First-principles data

1. Sc4HfAl2 [R-3m], (0001) surface, 21.8 Å film: MS1 computed E_gap 0.00 eV
2. Cu2SiO3(110) slab [Cmc21], thickness t = 4.7 Å: GAM computed E_gap 1.40 eV
3. MgSc3Zn, (010) film, about 10 Å thick ({001} on the underlying tetragonal axes), with Li for the outermost Sc: hybrid DFT (HSE06) computed E_gap 0.00 eV
4. Ni7Li5 [Pmm2]: DFT-PBEsol computed E_gap 0.00 eV
5. BaPb4TeS4 [Imm2]: hybrid DFT (HSE06) computed E_gap 1.11 eV
6. Mn3FeB4 [Pm]: DFT (LDA) computed E_gap 0.00 eV
7. Hf2TlC(10-10) slab [P63/mmc], thickness t = 11.5 Å: DFT (r2SCAN) computed E_gap 0.00 eV
8. NbCo4Al5 [P4/mmm], (110) surface, 6.0 Å film: hybrid DFT (HSE06) computed E_gap 0.00 eV